Crystal & Symmetry & System & Method & Remark & Result \\
\hline
initially bare Nb(110), after adsorbing 6.5 H per nm² & - & reaction H(g) → H(surface), 0.92 nm² cell & RPBE//r²SCAN+rVV10 & r2SCAN+rVV10 missed its lab check & mean reaction energy (from zero up to this coverage) -3.13 eV \\
Ni2Al3 & P-3m1 & free-standing 0.74 nm diameter [10-10] nanowire, 22 atoms per repeat, as Al14Ni8 & PBEsol on rescaled r²SCAN geometries & partly reconstructed from the ideal cut; a lower structure may have been missed & density of states at the Fermi level (broadened, with the Fermi level inside its gap) 0.212 states/(eV atom) \\
amorphous 1:1:2 indium-gallium-zinc oxide & - & Zn atom (bonded to 4 O; 2.70 Å from the defect) at interstitial H (charge +1; as a hydroxyl; nearest metals Ga at 2.5 Å, In at 2.7 Å, Zn at 2.7 Å, Zn at 2.7 Å and Zn at 2.9 Å) & r2SCAN meta-GGA & not checked against measurements; a learned potential made the glass; without the cell's charged background, about 0.2 eV higher per unit of positive charge; with the core hole its sign may differ & initial-state Zn 1s binding-energy shift (relative to its element's mean in the defect-free film) 0.34 eV; initial-state Zn 1s binding-energy shift (relative to the same atom without the defect) 0.35 eV \\
gaseous ZrEtCl3 & - & name: trichloro(ethyl)zirconium & binary-encounter-Bethe (BEB) theory on G0W0 levels//ωB97X-D3(BJ) & not checked against measurements & peak total electron-impact ionization cross section 20.5 Å²; electron energy at the peak of the ionization cross section 70 eV \\
alpha-Al2O3 & R-3c & F on O's site next to Zn on Al's site, in its lowest form at each charge & DD-r²SCAN & the supercell may bias an open shell's anisotropy; not checked against measurements & slope of the formation energy with tensile biaxial strain in the (001) plane (charge +1, Fermi level at the valence band top) -127 meV/%; slope of the formation energy with tensile strain under uniaxial stress along [100] (charge +1, Fermi level at the valence band top, minimum over orientations) -71 meV/%; slope of the formation energy with tensile strain under uniaxial stress along [100] (charge +1, Fermi level at the valence band top, maximum over orientations) -14 meV/% \\
N vacancy near the interface of SiO$_{2}$ on the polar faces of GaN & - & in GaN, 0.7 Å from interface 2 (GaN (000-1), N face, against SiO$_{2}$), 3 Ga + 1 Si neighbours & HSE06 hybrid DFT & one site in one model; shallow levels aren't counted; the defect moves or rebonds away from this site; includes a wider rearrangement of the stack & stable charge with the Fermi level at the VBM of GaN 3 e; stable charge with the Fermi level at the CBM of GaN 1 e \\
m-hafnium oxide & - & Nb–Si defect pair (Nb$_\text{Hf}$–Si$_\text{Hf}$), charge -1, spin 1, about C1 symmetry, nucleus: Hf with 7 O at 2.04 to 2.26 Å, 3.57 Å from the atom with the most spin & HSE06 hybrid DFT & - & net spin on the atom (in its Voronoi cell) 0.004 electrons; net d spin on the atom (in its PAW sphere) 0.003 electrons \\
amorphous In-Ga-Zn oxide (In:Ga:Zn = 3:2:1) & - & Ga atom (bonded to 4 O; 3.78 Å from the defect) at an O vacancy holding two H (charge +2; as one H on metal and a hydroxyl; the missing O was bonded to 1 In, 1 Ga and 1 Zn; nearest metals Zn at 1.9 Å, Ga at 1.9 Å, In at 2.3 Å, Ga at 3.3 Å and In at 3.7 Å) & HSE06 on r²SCAN geometries & such values missed their lab check; a learned potential made the glass & quadrupole coupling C_Q of ⁷¹Ga 22.3 MHz \\
alpha-quartz silica & P3$_{2}$21 & S–O defect pair (S$_\text{O}$–O$_\text{i}$), charge +1, spin 1/2, about C1 symmetry, nucleus: O with 2 Si at 1.59 to 1.63 Å, 2.93 Å from the atom with the most spin & HSE06 hybrid DFT & - & isotropic ¹⁷O hyperfine coupling a -1.93 MHz; axial ¹⁷O hyperfine coupling b (A∥ = a + 2b) -2.48 MHz; quadrupole coupling eQVzz/h of ¹⁷O -4.98 MHz; field-gradient asymmetry η 0.16; net spin on the atom (in its Voronoi cell) 0.014 electrons; net p spin on the atom (in its PAW sphere) 0.011 electrons \\
wurtzite GaN & P63mc & P on N's site next to interstitial N, charge 0, spin 1/2, about Cs symmetry, nucleus: Ga with 3 N at 1.92 to 1.93 Å and 1 P at 2.17 Å, 2.17 Å from the atom with the most spin & HSE06 hybrid DFT & the isotropic part lacks core polarization & isotropic ⁶⁹Ga hyperfine coupling a -60.8 MHz; axial ⁶⁹Ga hyperfine coupling b (A∥ = a + 2b) -3.95 MHz \\
Zn-doped Σ3 (111)[1-10] coherent twin grain boundary of fcc Ir & - & sitting substitutionally on Ir positions, solute excess counted as 5.21 solute atoms per nm² & PBEsol + Landauer transport & the same calculation in r2SCAN missed its lab check on pure metals' clean boundaries; may not be converged & specific resistance added to the clean boundary's 0.491 fΩ m²; specific resistance 0.587 fΩ m²; mean electron reflection probability 53.0 %; Landauer conductance per area 0.9020 ×10¹⁵ S/m² \\
Al$_{4}$Sb$_{3}$As & P-43m & O substituting for Sb (O$_\text{Sb}$), ordered alloy & DD-RSH-CAM & this method missed its lab check & highest stable charge 1 e; lowest stable charge -1 e \\
nitrogen-doped t-Hf$_{0.5}$Zr$_{0.5}$O$_{2}$ (P42/nmc), anion-site dopant fraction 3.12%, compensating oxygen-vacancy fraction 1.56% of O sites & - & +2% biaxial strain relative to the polar phase's (111) plane, lowest-energy orientation for this phase, one Hf$_{16}$Zr$_{16}$O$_{61}$N$_{2}$ SQS cell & DFT (PBEsol) & not checked against measurements; the tetragonal cell is distorted, and is tetragonal only on average & mean optical permittivity 5.41 \\
bilayer of GaSe-type GaInSe2 (Se-In-Ga-Se from the bottom) on ZrSe2 in AbC AbbA stacking & - & stacking written from the bottom layer up, anion sites capitalized, lattice mismatch fully accommodated by strain & optB86b-vdW & not checked against measurements & valence band maximum relative to the vacuum above -5.551 eV; conduction band minimum relative to the vacuum above -4.967 eV \\
bare Al(111) & - & ordered monolayer of the phosphonic acid C12H11O3P (R-PO(OH)2 → RPO3H* + ½ H2, R = biphenyl-4-yl), 4.84 molecules per nm², 2 per cell & rev-vdW-DF2 & not checked against measurements; a thicker slab binds a little more weakly & reaction energy per molecule (from the uncoated surface and the gas, negative if favourable) -2.96 eV; reaction energy per area (from the uncoated surface and the gas, negative if favourable) -14.3 eV/nm² \\
gaseous SeCl(OtBu) & - & name: (tert-butoxo)chloroselenium & ωB97M-V//ωB97X-D3(BJ) & - & Se 4p share of the extra electron's orbital in the relaxed anion 80 %; Cl 3p share of the extra electron's orbital in the relaxed anion 12 %; O 2p share of the extra electron's orbital in the relaxed anion 5 %; root-mean-square radius of the extra electron's orbital in the relaxed anion 1.7 Å \\
gallium zinc oxide (amorphous, 2 Ga per 1 Zn) & - & Ga atom (bonded to 4 O; 3.08 Å from the defect) at an O vacancy holding two H (charge 0; as two H on metals; the missing O was bonded to 2 Ga and 2 Zn; nearest metals Zn at 1.7 Å, Ga at 2.0 Å, Ga at 2.2 Å, Zn at 2.4 Å and Zn at 3.5 Å) & LAK on r²SCAN geometries & such values missed their lab check; a learned potential made the glass & quadrupole coupling C_Q of ⁷¹Ga -9.4 MHz \\
adsorbate-free wurtzite-structure ZnO(10-10) & - & ordered monolayer of the thiol C6H6S (R-SH → RS* + H*, R = phenyl, H* on a surface anion) & BEEF-vdW on rev-vdW-DF2 geometries & not checked against measurements; a small difference, which magnifies errors & reaction energy per added molecule (on going from 2.39 to 2.98 per nm², negative if favourable) -2.5 eV; reaction energy per added molecule (on going from 2.98 to 3.98 per nm², negative if favourable) -1.4 eV \\
diamond cubic Si & Fd-3m & N on Si's site next to Se on Si's site, charge 0, spin 1/2, about C3v symmetry, nucleus: Si with 4 Si at 2.36 Å, 5.88 Å from the atom with the most spin, mean of 6 alike & PBEsol on HSE06 geometries & the cell is far too small for this state; sensitive to the k-mesh & net spin on the atom (in its Voronoi cell) 0.007 electrons \\
gallium zinc oxide (amorphous, 1 Ga per 2 Zn) & - & Zn atom (bonded to 5 O; to 4 O without the defect; 3.77 Å from the defect) at interstitial H (charge -1; as H on metal; nearest metals Ga at 1.5 Å, Ga at 2.6 Å, Zn at 2.9 Å, Zn at 3.0 Å and Ga at 3.1 Å) & HSE06 on r²SCAN geometries & such values missed their lab check; a learned potential made the glass; usually not the lowest form at this charge; includes a lasting rearrangement of the glass & quadrupole coupling C_Q of ⁶⁷Zn -23.4 MHz \\
clean Ru(0001) surface & - & band of the N-C stretch of CH2 bonded to N and Ru (mixed with the N-C stretch of CH3 bonded to N; one mode per cell) at the reacting site after the step NMe2* → MeN=CH2* + H* (earlier: NMe2 is adsorbed alone), in-plane cell area of 1.0 nm² & rev-vdW-DF2 & the product may have lower forms & mean length of the stretching bonds 1.445 Å \\
Ni at the Σ5 (210)[001] symmetric tilt grain boundary in bcc Mo & - & sitting substitutionally on Mo positions, solute excess counted as 1.13 solute atoms per nm² & r2SCAN meta-GGA & - & shortest Ni-Mo distance 2.46 Å; Bader charge of the Ni solute -0.73 e; expansion normal to the boundary, relative to the clean one -0.06 Å \\
HZO & Pc & N substituting for O (N$_\text{O}$), at an O site coordinated by 2 Hf and 2 Zr (mean distance 2.19 Å), magnetic moment 0 μB in charge state +7 and 1 μB in charge state +6, metastable configuration in charge state +6 & DD-r²SCAN & it has rearranged away from the named sites; one charge is never the lowest (negative U); an unsure charge correction; a lower structure may be missing; the host also self-traps holes; such values missed their lab check & emission width at 0 K (hole capture at charge +6) 0.56 eV \\
platinum dialuminide & Fm-3m & fluorite, sheared on the (001) plane in the [110] direction, all other stresses relaxed to zero & r2SCAN meta-GGA & not checked against measurements; in r2SCAN an instability sets in before the peak & engineering shear strain at the peak stress 42 % \\